Simulation summary

Mn3Co3Si2 (space group R3m)
functional: r2SCAN meta-GGA
states at the Fermi level: 0.32 per eV per atom

Tl3USn2Se6 (space group C2/m, no. 12)
functional: HSE06 hybrid DFT
computed least direct gap: 1.44 eV

Y4SbAs2Se (space group P2/m)
functional: r2SCAN+rVV10
remark: metallic, and in good metals electrons carry most of the heat
bulk over shear modulus: 1.50
longitudinal sound speed: 5.10 km/s
transverse sound speed: 3.03 km/s
mean sound speed: 3.35 km/s
Debye temperature: 339 K
minimum lattice thermal conductivity: 0.72 W/(m K)

Rb2TlGe2Cl7 (space group C2/m, no. 12)
functional: r2SCAN+rVV10
electron mass (along a): 0.27 m_e
electron mass (along b): 0.29 m_e
electron mass (normal to the ab plane): 11 m_e

CaAu2P4 (space group Fddd)
functional: HSE06 hybrid DFT
computed band gap: 0.36 eV

Ir2B3 (space group C2/m, no. 12)
functional: r2SCAN meta-GGA
nearest neighbours (B–B): 1.82 Å
nearest neighbours (Ir–B): 2.13 Å

Ca8AsP5 (space group I-4)
functional: r2SCAN meta-GGA
nearest neighbours (Ca–P): 2.88 Å
nearest neighbours (Ca–As): 2.94 Å

ZrRhGe (space group Pnma, no. 62)
functional: r2SCAN meta-GGA
interband ε2 (3 eV): 16
interband ε2 (5 eV): 10